At the ωB97M-V/SMD//B3LYP-D4 with no outer waters level, [Fe(NH₃)₃(H₂O)₃]²⁺ + NH₃ ⇌ [Fe(NH₃)₄(H₂O)₂]²⁺ + H₂O in water (remark: this method missed its lab check; the method's mean absolute error on like measurements is 8.1 log units; a species may have a lower form) shows a log₁₀ K_bind (25 °C) of 2.9 and a ΔrG° at 25 °C of -16.8 kJ mol⁻¹. At the ωB97M-V/SMD//B3LYP-D4 with 12 explicit outer waters plus a DLPNO-CCSD(T) correction found without them level, the displacement of 2 H₂O from aqueous [Al(H₂O)₆]³⁺ by one C₆H₅O₃⁻ anion to form [Al(C₆H₅O₃)(H₂O)₄]²⁺ (ligand, in any protonation state: maltolate) (remark: the same calculation in ωB97M-V/SMD missed its lab check; the method's mean absolute error on like measurements is 2.3 log units) shows a log₁₀ K_bind (25 °C) of 11.5.